{"formula": "RbCuCoO2", "sg": "Fmmm", "xc": "r2SCAN+U", "magnetic moment [μB/atom]": 0.00}
{"formula": "Mo3Bi", "sg": "P4/nmm", "xc": "r2SCAN+rVV10", "magnetic moment [μB/atom]": 0.00}
{"formula": "Mn23B6", "sg": "Fm-3m", "xc": "DFT-r2SCAN", "remark": "the magnetic order is undecided", "magnetic moment [μB/atom]": 0.23}
{"formula": "WMo2O7", "sg": "P21/c", "xc": "r2SCAN+rVV10", "remark": "the magnetic order is undecided", "magnetic moment [μB/atom]": 0.00}
{"formula": "PtTiTe3", "sg": "R3m", "xc": "r2SCAN+rVV10", "remark": "the magnetic order is undecided", "magnetic moment [μB/atom]": 0.03}
{"formula": "MoS", "sg": "R-3m", "xc": "r2SCAN+rVV10", "magnetic moment [μB/atom]": 0.00}
{"formula": "Mg4SnB2", "sg": "P-3m1", "xc": "DFT-r2SCAN", "magnetic moment [μB/atom]": 0.00}
{"formula": "ScHf(CN2)2N", "sg": "Cc", "xc": "r2SCAN+rVV10", "magnetic moment [μB/atom]": 0.00}